L10 PtZn (P4/mmm), at 7.5 GPa | optB88-vdW | electronic DOS in a window of about ±0.2 eV centered on the Fermi energy 0.220 states/eV per atom | Fermi velocity averaged over the Fermi surface 11.34 10⁵ m/s
TiSb2 (I4/mcm), +0.5% biaxial strain parallel to (001) | vdW-DF2 (remark: doubtful) | electronic DOS in a window of about ±0.2 eV centered on the Fermi energy 0.368 states/eV per atom
WTaCSi (P3m1) | LDA | electronic DOS in a window of about ±0.2 eV centered on the Fermi energy 0.596 states/eV per atom | Fermi velocity averaged over the Fermi surface 3.282 10⁵ m/s
Mo2AsP (P-6m2) | PBEsol | electronic DOS in a window of about ±0.2 eV centered on the Fermi energy 0.431 states/eV per atom | Fermi velocity averaged over the Fermi surface 5.707 10⁵ m/s | modulus of rigidity (Hill average) 128.8 GPa | polycrystalline Young's modulus (Hill) 323.3 GPa | elastic modulus C11 325.8 GPa | elastic modulus C12 125.0 GPa
Nb2AlC MAX phase (P6_3/mmc) | revPBE | electronic DOS in a window of about ±0.2 eV centered on the Fermi energy 0.395 states/eV per atom
Nb2W2C3 (I4/mmm) | r²SCAN | electronic DOS in a window of about ±0.2 eV centered on the Fermi energy 0.479 states/eV per atom | modulus of rigidity (Hill average) 167.3 GPa | polycrystalline Young's modulus (Hill) 422.3 GPa | elastic modulus C11 651.6 GPa | elastic modulus C12 140.9 GPa | elastic modulus C13 133.2 GPa
CaF2-type PtGa2 | LDA | electronic DOS in a window of about ±0.2 eV centered on the Fermi energy 0.394 states/eV per atom | Fermi velocity averaged over the Fermi surface 10.18 10⁵ m/s
CaF2-type NiSi2, 6 GPa | LDA | electronic DOS in a window of about ±0.2 eV centered on the Fermi energy 0.286 states/eV per atom | Fermi velocity averaged over the Fermi surface 6.482 10⁵ m/s